DFT results

| Compound | Case | Method | Remark | Segregation energy from a substitutional site in bulk RuAl (negative if bound) [eV] |
|---|---|---|---|---|
| W substituting for Al at the Σ3 (112)[1-10] symmetric tilt grain boundary in RuAl with the CsCl structure | Al-site substitution, d = 1.4 Å from the GB plane, GB area per solute 0.87 nm² | DFT (r2SCAN) | not checked against measurements; the host has moments that may be an artifact | 0.38 |